First-principles data

Neutral Cr on the Mg site in tetragonal MgCr2O4 (I4_1/amd, #141) (28-atom cell) was studied in LDA, where its net spin moment of the cell equals 4 μB and its largest spin moment on one atom equals 3.592 μB. A neutral Ga vacancy in α-Ga2O3 (R-3c) (40-atom cell) was studied in WC, where its net spin moment of the cell equals 3 μB and its largest spin moment on one atom equals 0.433 μB. Within HSE06, Se on the I site in tetragonal AgI (I-4m2, #119) (under +3% of biaxial strain in the (001) plane, 1 in 16) (remark: doubtful) is found to have a net spin moment of the cell of 1 μB. Within PBEsol, S on the Cl site (next to 2 Ti) in a sheet of ZnTiO2Cl2 (1 in 8) is found to have a net spin moment of the cell of 1 μB and a largest spin moment on one atom of 0.436 μB.